DFT results

NaCl-type scandium monosulfide, uniaxial strain ∥ [001]: +2.4%, transverse dimensions constant; PET-MAD-S 1.6 (machine-learned potential); energy relative to the unstrained cell 6.952 meV/atom; uniaxial stress, positive in tension 5.024 GPa
D022 titanium trialuminide, uniaxial strain ∥ [110]: +2%, transverse dimensions constant; MACE-MPA-0 (machine-learned potential); energy relative to the unstrained cell 5.379 meV/atom; uniaxial stress, positive in tension 5.330 GPa
α-Ti (space group P63/mmc), -1.2% biaxial strain in the (0001) plane; GFN1-xTB (tight binding); energy relative to the unstrained cell 3.976 meV/atom; mean in-plane stress, positive in tension -3.378 GPa
1T-lithium titanium disulfide (space group P-3m1, no. 164), ε_biax = +1.6% in the (11-20) plane, all other strains zero; PET-MAD-S 1.6 (machine-learned potential); energy relative to the unstrained cell 4.110 meV/atom; mean in-plane stress, positive in tension 2.529 GPa